Computed values

ordered Sc$_{0.25}$Ga$_{0.5}$Al$_{0.25}$N [P$\bar{4}$m2]
functional: DFT (PBEsol)
θ$_{D}$ from the mean sound velocity: 566.3 K

AgCdIrH$_{6}$ [F$\bar{4}$3m]
functional: LDA (VWN)
remark: doubtful
m$_{e}$*: 0.65 m₀

LaIn$_{4}$AgS$_{8}$ [R3m]
functional: DFT (r2SCAN)
ΔH$_{f}$: -0.98 eV per atom

SrAu$_{2}$O$_{4}$ [I4$_{1}$/a]
functional: DFT (r2SCAN)
lowest optical phonon frequency at Γ (imaginary shown as negative): 103.8 cm-1
lattice thermal conductivity at 300 K, averaged over x, y and z: 14.69 W m-1 K-1
lattice thermal conductivity perpendicular to the c axis at 300 K: 13.49 W m-1 K-1
lattice thermal conductivity parallel to c (300 K): 17.09 W m-1 K-1
isotropic average of the lattice thermal conductivity tensor at 300 K in the absence of isotopic disorder: 14.71 W m-1 K-1

Rb2PdCl2FBr [Amm2]
functional: PET-MAD-S 1.6+D3(BJ) (machine-learned potential)
θ$_{D}$ from the mean sound velocity: 170.6 K

TiCd2Sn [P4/mmm], on the lattice of TiAu2Sn
functional: DFT (PBEsol)
ρλ perpendicular to the c-axis: 15.88 10⁻¹⁶ Ω m²
product of resistivity and electron mean free path along the c direction: 18.31 10⁻¹⁶ Ω m²

ordered Ba$_{0.5}$Ca$_{0.5}$O [P6$_{3}$/mmc]
functional: MACE-MPA-0+D3(BJ) (machine-learned potential)
ΔH$_{f}$: -2.89 eV per atom

ScCa$_{2}$BiO$_{6}$ [R3], shear strain of +3.38% between the [0001] and [11$\bar{2}$0] directions
functional: DFT (PBEsol)
low-frequency dielectric constant: 17.3